Calculated properties

Te (Pm-3m), neutral Te vacancy, 32-atom cell / GGA-PBEsol / average outward breathing displacement of the defect's nearest neighbours 0.051 Å / displacement d_max of the most displaced host atom 0.051 Å